First-principles data

DFT (PBE) run on Zr2HfTaGe4 (Pmmm) finished: distance from zirconium to the furthest atom in its first coordination sphere = 2.743 Å
DFT (PBEsol) run on PbVO3 (P4mm), spins ferromagnetic finished: heat of formation = -1.93 eV per atom